Calculated properties

near-interface oxygen interstitial in a-Al$_2$O$_3$/bixbyite-In$_2$O$_3$(001), a-Al$_2$O$_3$ side, 0.4 Å from interface 2, nearest neighbors 2 Al and 1 In (q = +2), 4 Al (q = -2) by TASK (remark: one site in one model; the defect moves or rebonds away from this site; its depth differs with its charge; the same calculation in HSE06 missed its lab check) => transition level above valence band of bixbyite In2O3 (0/-2) 1.63 eV
an extra Hf atom in hydrogenated amorphous silicon nitride (SiN:H) with 20% H, charge 0, mean over cells by r2SCAN+rVV10 on r2SCAN geometries (remark: not checked against measurements; the glass is a bond-switching model; a saddle is unconfirmed; a lower path may be missing; charge or spin leaves the guest in some cells; an electronic state is unsure; the glass settles at the lowest site, which raises the barrier) => barrier to migrate 10 Å from its lowest site 6.42 eV
tetragonal (P42/nmc) ZrO2 with Ba on 6.25% of the cation sites and compensating vacancies on 3.12% of the O sites, clamped to the polar phase's (111) plane at 0% biaxial strain, in its own lowest orientation, one quasi-random Zr30Ba2O62 cell by DFT-r2SCAN (remark: the same calculation in r2SCAN+rVV10 missed its lab check; the tetragonal cell is distorted, and is tetragonal only on average) => energy relative to the polar Pca21 film -11.0 meV per formula unit
Al,W-codoped polar orthorhombic Hf$_{0.5}$Zr$_{0.5}$O$_2$ (Pca2₁) with 6.25% Al and 3.12% W on the cation sites, no applied stress, one quasirandom Zr$_{15}$Hf$_{14}$Al$_2$WO$_{64}$ supercell, single-domain homogeneous reversal by way of the T phase (P4_2/nmc) by HSE06 on r2SCAN+rVV10 geometries (remark: not checked against measurements; the tetragonal structure is distorted) => switching barrier 26.3 meV per formula unit
inward diffusion of F at the stepped Mo(321) surface, the most weakly bound atom of an adsorbed layer of 10.8 F atoms/nm² (6 per cell), with the others left on the surface, from its most stable site up to 2.15 Å deep to that 2.15 to 4.3 Å deep by rev-vdW-DF2 + harmonic transition-state theory (remark: not checked against measurements) => log10 of the rate constant in s⁻¹ (200 °C) 4.4, log10 of the rate constant in s⁻¹ (300 °C) 5.9, log10 of the rate constant in s⁻¹ (400 °C) 6.9
Si substituting for Zr in amorphous ZrB$_2$, unweighted average over sites by RPBE on r2SCAN geometries (remark: not checked against measurements; a learned potential made the glass; some hops end in hardly any well; sites were chosen for an easy hop of the host's atom) => barrier to hop into a neighbouring Zr vacancy 0.55 eV
uncoated AlN(10$\bar{1}$0) substrate, ordered monolayer of the carboxylic acid C8H8O2 (R-COOH → RCOO* + H*, R = benzyl, H* on a surface anion), coverage 4.32 molecules nm⁻², 2 per surface cell by BEEF-vdW on rev-vdW-DF2 geometries (remark: this kind of calculation missed its lab check; such changes were mostly too negative) => change in work function on coating (the step in the vacuum level, with no band bending) -0.65 eV
gaseous TiH(vinyl)3, name: hydridotrivinyltitanium by binary-encounter-Bethe (BEB) theory on Hartree-Fock orbitals with an ωB97M-V threshold (remark: not checked against measurements) => total electron-impact ionization cross section at 70 eV 18.8 Å², total electron-impact ionization cross section at 100 eV 18.2 Å², total electron-impact ionization cross section at 200 eV 14.3 Å², total electron-impact ionization cross section at 500 eV 8.37 Å², total electron-impact ionization cross section at 1000 eV 5.07 Å²
F on O's site in amorphous In-Zn oxide (In:Zn = 5:1), at an O site originally bonded to In at 2.06 Å, In at 2.13 Å, In at 2.24 Å by DFT-r2SCAN (remark: a learned potential made the glass; not checked against measurements; one site in one model) => Fermi level, counted upwards from the conduction band minimum, at which the ion takes two electrons and parts into a neutral O vacancy and a distant ion (charge +1) 1.01 eV
gaseous InMe2(iPr-amd), name: (N,N'-diisopropylacetamidinato)dimethylindium by ωB97M-V//ωB97X-D3(BJ) (remark: the ion is at best metastable) => In 5p share of the extra electron's orbital in the rearranged anion 47 %, In 5s share of the extra electron's orbital in the rearranged anion 22 %, C 2p share of the extra electron's orbital in the rearranged anion 13 %, H 1s share of the extra electron's orbital in the rearranged anion 5 %, C 2s share of the extra electron's orbital in the rearranged anion 4 %, share of the extra electron's orbital in the rearranged anion that lies outside the free atoms' occupied shells 7 %
a free-standing (111) film of 6 cation layers cut from polar orthorhombic (Pca21) ZrO2, polar axis c, with 1 × (OH⁻ added on the positive face and H⁺ added on the negative face), doped with 1 La for Zr and 1 interstitial H per 46 Å² cell, dopants in the outermost cation layer at the polarization's negative face by r2SCAN on r2SCAN+rVV10 geometries (remark: not checked against measurements; sensitive to the arrangement of H) => change on doping in the vacuum-level step (polarization's positive face minus polarization's negative face) 0.99 eV
the gas-phase ligand exchange Sb(N(CH3)2)3 + AlCl3 → Sb(N(CH3)2)2Cl + Al(N(CH3)2)Cl2 by ωB97M-V//ωB97X-D3(BJ) (remark: not checked against measurements) => reaction enthalpy at 298 K -31.6 kJ/mol, Gibbs energy of reaction at 100 °C and 1 bar -38.4 kJ/mol, Gibbs energy of reaction at 200 °C and 1 bar -40.2 kJ/mol, Gibbs energy of reaction at 300 °C and 1 bar -42.0 kJ/mol, Gibbs energy of reaction at 400 °C and 1 bar -43.8 kJ/mol